{"formula": "NiPtPd₂S₈", "sg": "C2/m, #12", "xc": "rev-vdW-DF2", "calculated VBM–CBM gap [eV]": 0.00}
{"formula": "NiPdTaTe₃", "sg": "P2₁/m, #11", "case": "two-dimensional crystal, 2-layer-thick film", "xc": "rVV10", "calculated VBM–CBM gap [eV]": 0.00}
{"formula": "Mn3Co", "sg": "I4/mmm", "case": "(100) surface, 3.5 Å film", "xc": "HSE12", "calculated VBM–CBM gap [eV]": 0.00}
{"formula": "Sn₆CuLa₂", "sg": "Amm2, #38", "case": "(0 1 0) surface, film thickness 8.9 Å", "xc": "hybrid DFT (HSE06)", "calculated VBM–CBM gap [eV]": 0.00}